DFT results

Compound; Space group; System; Functional; Remark; Magnetization M [μB per atom]
YMnGe; -; (001)-oriented slab, slab thickness of about 14 Å, surface indexed in the ordered cell; DFT (PBEsol); -; 0.66
LiVSi₂O₆ pyroxene; -; -; DFT (r2SCAN); -; 0.20
2H-vanadium disulfide; -; 2D slab, 2 ML; rev-vdW-DF2; -; 0.28
Ra₂LaOsO₆(1 1 0) slab; No. 225; 9.1 Å thick film; DFT (PBEsol); "not the ground state; doubtful"; 0.10
Fe₇GaAl₄(101̄0) slab; No. 164; 10.5 Å thick film; DFT-LDA; -; 1.11
Mn₂Fe₃Co₂; -; (110)-oriented slab, thickness: approx. 11 Å, indexing: ordered cell, substitution: Pt for outermost Co; DFT (r2SCAN); -; 2.61
NiFe(1 0 1) slab; No. 141; 12.5 Å thick film; DFT (r2SCAN); -; 1.87
Fe₅CoNi₄; -; (110)-oriented slab, approximately 8 Å in thickness, {310}-oriented in the parent tetragonal frame, palladium in place of the outermost iron; DFT (PBEsol); -; 1.56
Sc3FeC4; Immm; (100) surface, 5.0 Å film; HISS; -; 0.46
Mn₄Co₃Ni; No. 123; -; DFT-LDA; -; 2.13
CoAg; P-3m1; (10-10) surface, 4.7 Å film; r²SCAN+rVV10; -; 0.97
FeCo3Pd2; P-3m1; (11-20) surface, 7.8 Å film; DFT (PBEsol); -; 1.45
Cs₄RuO₄; No. 87; -; hybrid DFT (HSE06); not the ground state; 0.22
Fe₂CoPt₂Ni(1 1 0) slab; No. 99; 7.5 Å thick film; hybrid DFT (HSE06); -; 1.71
PtNi₃(101̄0) slab; No. 166; 5.3 Å thick film; DFT (PBEsol); -; 0.66
CuNiO₂(1 0 0) slab; No. 12; 12.1 Å thick film; DFT (r2SCAN); doubtful; 0.25
PdCo₂NiGe₂(112̄0) slab; No. 156; 8.0 Å thick film; hybrid DFT (HSE06); -; 0.59
MnCo₅Ga₂(1 0 0) slab; No. 139; 4.0 Å thick film; hybrid DFT (HSE06); -; 1.71
IrCo₂NiGa₄(101̄0) slab; No. 166; 3.6 Å thick film; HSEsol; -; 0.48
MnFe2CoNi2; P4/mmm; -; SOGGA; -; 1.26
terbium diboride (TbB₂); -; (112̄0)-oriented slab, slab thickness of about 8 Å; DFT (PBEsol); -; 2.03
Ag₂CrO₂(101̄0) slab; No. 164; 7.6 Å thick film; hybrid DFT (HSE06); -; 0.58
CoPt₂Ni(112̄0) slab; No. 166; 5.3 Å thick film; DFT (r2SCAN); -; 0.95
Co₂AgCu; No. 139; -; DFT (PBEsol); -; 0.86
PbMn2Cl6; P-31m; (11-20) surface, 12.9 Å film; DFT (PBEsol); -; 1.11
SrMnGe(1 0 0) slab; No. 129; 6.0 Å thick film; DFT (PBEsol); -; 0.77
ScFe₄As₂(1 0 0) slab; No. 136; 6.9 Å thick film; MGGAC; -; 1.45
chromium antimony trisulfide (CrSbS₃); No. 62; (0 0 1) face, 12.5 Å thick film; DFT (PBEsol); -; 0.60
MnAu₈Cu₂(0 0 1) slab; No. 12; 12.1 Å thick film; hybrid DFT (HSE06); -; 0.42
La₂ZnVO₆(112̄0) slab; No. 148; 8.4 Å thick film; DFT (r2SCAN); -; 0.10
Co4CuPt3Ni6; P1; -; DFT (PBEsol); -; 0.84
MgYCo₄; No. 216; -; DFT (r2SCAN); -; 0.92